At the a mean-field microkinetic model on RPBE//rev-vdW-DF2 (worse than guessing on published processes) level, thermal ALD of Rh on Rh(111) from RhCp(CO)2, then H2 (doses: 10 Pa for 2 s then 100 Pa for 10 s, with 5 s purges) (remark: this model missed its lab check; the model has no sink for the precursor's carbon, so any that stays limits growth; no growth of Rh, with solid C favoured; that may be false, as this functional puts deposition too far uphill; a gap in growth may be false, as a full layer can jam in the model) shows a net growth per cycle (GPC) of Rh at 100 °C of 0.00 atoms/nm².
According to DD-r2SCAN, a complex of H in an interstitial position and the Ge vacancy in rutile GeO2 (in its lowest form at each charge) (remark: not checked against measurements) has a relaxation volume for q = -3, EF at the VBM of 7.1 Å³, an Ω_rel for q = -3 with EF at the conduction-band minimum of -17.9 Å³, a dE_f/dε_∥ ((001) biaxial strain, tension positive, charge state -3, EF = E_VBM) of -247 meV/% and a formation energy change per unit tensile strain under [100] uniaxial stress, q = -3, EF at the valence band maximum of -65 meV/%.
According to PBEsol, the Σ33(118)[1-10] symmetric tilt boundary in a bcc Mo bicrystal (remark: the same calculation in r2SCAN missed its lab check) has an excess energy of the grain boundary per unit area of 1.928 J/m2.
According to PBE0-D3(BJ), gaseous GaCl3(NHMe2) has a Ga-L bond length (L bound through Cl) of 2.151 Å, a Ga-L bond length (L bound through N) of 2.049 Å, an intrinsic atomic orbital (IAO) charge of the central Ga atom of 0.77 e and a q(Ga) of the central atom from Bader analysis of 1.66 e.
According to HSE06-D3(BJ)//r2SCAN+rVV10, the ligand transfer F* + SiCl4 → Cl* + SiFCl3, which hands Cl to a top Al atom (originally bonded to 5 F) on amorphous AlF3 (1.39 nm² cell) (remark: r2SCAN+rVV10 missed its lab check on barriers; a higher saddle may lie on the way; one site of one small amorphous model; the barrier may be largely the molecule's release from another site) has an activation barrier relative to the adsorbed state of 1.15 eV, a ΔETS (relative to the separated reactants) of 0.41 eV, a reverse barrier from the adsorbed products of 1.12 eV and a highest overall barrier between any state and a later state, with the desorption step counted of 1.15 eV.
According to r2SCAN-D4//ωB97X-D3(BJ), dissociative electron ionisation of an isolated AuCl(PF3) molecule into AuCl⁺, neutral PF3 and 2 outgoing electrons (remark: not checked against measurements) has a thermodynamic threshold (T = 0 K) of 12.92 eV.
At the PBE0-D3(BJ)/SMD//B3LYP-D4 level, the cleavage of the Si–N bond in the silicon nitride model cluster Si(NH2)2(OH)-NHSiH3 by aqueous OH⁻ in the presence of N(CH3)4⁺ (3 further explicit waters, etchant at 1 mol/L, its parts already together, associative path) (remark: this method missed its lab check) shows a complexation free energy at 25 °C (reactant complex minus separated reactants) of -11.5 kJ mol⁻¹, a Gibbs energy of activation Δ‡G for TS1 measured from the isolated reactants (formation of the Si-O bond, 25 °C) of 55.6 kJ mol⁻¹, a Gibbs energy change from the separated reactants to the first intermediate (adduct) at 25 °C of 23.3 kJ mol⁻¹, a TS2 free energy referenced to the free reactants (H-transfer step, T = 25 °C) of 50.8 kJ mol⁻¹, a ΔG of the second intermediate vs. separated reactants (adduct, 25 °C) of 46.5 kJ mol⁻¹ and a free energy of the third transition state (Si-N bond breaking) with respect to the isolated reactants at 25 °C of 50.2 kJ mol⁻¹.
According to B3LYP-D4/C-PCM, the first intermediate in the aqueous cleavage of the Si-Si bond of Si(OH)3-SiH2OH (a cluster model of silicon) by OH⁻ (3 further explicit waters, etchant at 1 mol/L, associative path; at this point: adduct) has a Si–Si distance to the leaving group of 2.353 Å.
At the r²SCAN level, tetragonal W2N (space group I41/amd, tetragonal) (r2SCAN structure) (remark: the lattice has imaginary phonons at 295 K in one or more functionals) shows a G/A (ballistic) across (001) of 0.730 ×10¹⁵ S/m², a G/A (ballistic) across (100) of 0.881 ×10¹⁵ S/m², a G/A (ballistic) across (110) of 0.875 ×10¹⁵ S/m², a G/A (ballistic) across (101) of 0.871 ×10¹⁵ S/m² and a G/A (ballistic) across (111) of 0.875 ×10¹⁵ S/m².
According to r2SCAN-D4//PBE0-D3(BJ), the gas-phase reaction Zr(NiPr2)(OMe)3 → Zr(NHiPr)(OMe)3 + propene (remark: not checked against measurements) has an enthalpy of reaction at 298 K of 70.2 kJ mol⁻¹.
According to transition-state theory on HSE06-D3(BJ)//r2SCAN+rVV10, the ligand transfer F* + SOCl2 → Cl* + SOFCl, which hands Cl to a top Zn atom (originally bonded to 4 F and 1 O) on fluorine-passivated wurtzite ZnO(10-10) with 11.9 fluorine atoms per nm² (1.34 nm² cell) (remark: r2SCAN+rVV10 missed its lab check on barriers; the products lie above the transition state; the surface is metastable, as it has a lower form) has a log10 of the reaction rate per free site (s⁻¹) from the gas at 1 Torr and 150 °C of -4.9, a log10 of the reaction rate per free site (s⁻¹) from the gas at 1 Torr and 250 °C of -3.9, a log10 of the reaction rate per free site (s⁻¹) from the gas at 1 Torr and 350 °C of -3.2, a log10(k/s⁻¹) from the adsorbed state at 150 °C of 2.3, a log10(k/s⁻¹) from the adsorbed state at 250 °C of 4.2 and a log10(k/s⁻¹) from the adsorbed state at 350 °C of 5.5.
According to r2SCAN+rVV10//rev-vdW-DF2, the reaction MoF5* + H* → MoF4* + HF* on Si-terminated tetragonal MoSi2(112) (remark: this method puts whole depositions too far uphill) has a ΔE of reaction with adsorbates at infinite separation of 1.22 eV.